Crystal  Symmetry  Theory  Result
InHf4S8  R-3m  r2SCAN+rVV10  average Bader volume per In atom 28.6 Å3; average Bader volume per Hf atom 12.2 Å3; average Bader volume per S atom 29.1 Å3
ordered Mg0.5Zn1.5Zr  P4/mmm, No. 123  r²SCAN  average imaginary part of the interband relative permittivity (800–2500 nm) 34